First-principles data

formula, symmetry, system, theory, remark, result
the gas-phase reaction ZrCl(OMe)3 → Zr(OMe)3 + Cl, -, -, a collision-limit estimate on PBE0-D3(BJ), not checked against measurements, "upper-bound log10 k(p→∞) at 200 °C, with k in s⁻¹ -37.0; upper-bound log10 k(p→∞) at 300 °C, with k in s⁻¹ -27.4; upper-bound log10 k(p→∞) at 400 °C, with k in s⁻¹ -20.7"
TaP, I41md, "free-standing 1.09 nm thick (112) film, 10 atomic layers, unlike faces with the top one Ta-terminated", RPBE on rescaled r2SCAN geometries, functionals differ widely on its moments, "g(EF), electronic density of states per atom at the Fermi level 0.535 states/(eV atom)"